Computed values

Q: What does HSE06 hybrid DFT give for a Zr(Y) center in LaYZn₂As₂O₂ (#99)?
A: The donor level (0/+) above Ev is 1.27 eV and the donor level (0/+) below Ec is 0.31 eV.

Q: What does r2SCAN meta-GGA give for a (10-10) slab of YCuSi (yttrium copper silicide) (#194) (outermost layer a half layer of Y, subsurface CuSi)?
A: The direction-averaged surface stress (tensile positive) is -0.2 N/m.

Q: What does HSE06 hybrid DFT give for a (130) slab of CaFe₅O₇ (calcium iron oxide) (#63) (outermost layer CaO (out of CaO₃), subsurface 2 O, 2 Fe, 2 O (out of CaO₃), 2 Fe, 2 O, 2 Fe, 2 O, 2 Fe, CaO₃, 2 Fe, 2 O, 2 O, 2 Fe, CaO₃ and 2 Fe, from the bulk band edges)?
A: The conduction band minimum below the vacuum level is 2.5 eV.

Q: What does r2SCAN meta-GGA give for a (001) slab of CuGaSnS₄ (copper gallium tin sulfide) (#82) (outermost layer a half layer of Ga, subsurface 2 S, from the bulk band edges)?
A: The conduction band minimum below the vacuum level is 5.1 eV.

Q: What does r2SCAN meta-GGA give for a (001) slab of beta-dimagnesium silicate (outermost layer a half layer of Mg₄O₄, subsurface 2 O)?
A: The energy of filled surface states above the top of the valence band is 0.40 eV, the depth of empty surface states below the conduction band minimum is 1.05 eV and the direction-averaged surface stress (tensile positive) is 0.6 N/m.

Q: What does HSE06 hybrid DFT give for a Li(K) center in K₂LiAlP₂ (potassium lithium aluminum phosphide) (#72)?
A: The acceptor level (-/0) above Ev is 2.49 eV and the acceptor level (-/0) below Ec is 0.15 eV.

Q: What does HSE06 hybrid DFT give for a Scᵢ center in Sr₃Sc₂O₆ (strontium scandium oxide) (#139)?
A: The triple donor level (2+/3+) above Ev is 2.99 eV and the triple donor level (2+/3+) below Ec is 1.05 eV.

Task: estimate the r2SCAN meta-GGA result for a V(In)⁰ center in intermetallic Y₃RhIn₅ (#189) (site 2d at 1/3 2/3 0.5, In-rich).
Answer: defect formation enthalpy ΔHf 1.8 eV